Compound & Case & Functional & Length of the C-Si bond before it breaks [Å] \\
\hline
diamond (110) face with all other surface sites capped by H atoms & reaction SiH3* → SiH3(g) (desorption of a radical) at a surface C atom, H* on an C next to the site, 1.07 nm² cell & r²SCAN+rVV10 & 1.96 \\